non-crystalline Al2O3 carrying 7.2 fluorine atoms per nm² of surface, surface Al atom (bonded to 2 F and 3 O; 1.6 Å below the adsorbate-free surface's top heavy atom; one of 2 alike) beside reacted BCl3 (split into BCl2 (on O) and Cl (on Al)), adsorption density 0.90 nm⁻² | r²SCAN ΔSCF on r²SCAN+rVV10 geometries (remark: its lab check passed, but had no case like this; one small patch, and a learned potential made the glass; the surface is metastable, as it has a lower form; its calibration, in a metal, may not carry over; other products may be lower) | E_B(Al 2p3/2) (adsorbate-free surface E_vac = 0, calibrated to one experimental line) 81.98 eV